Computed values

| formula | symmetry | system | method | result |
|---|---|---|---|---|
| CdTe | P6422 | interstitial H | HSE | transition level above valence band (+1/0) 0.92 eV; transition level below conduction band (+1/0) 0.00 eV |
| sulvanite-type copper vanadium selenide | - | Br-for-Se substitution | r²SCAN with HSE06 band edges | transition level above valence band (+1/0) 0.67 eV; transition level below conduction band (+1/0) 1.07 eV; transition level above valence band (0/-1) 1.29 eV; transition level below conduction band (0/-1) 0.44 eV |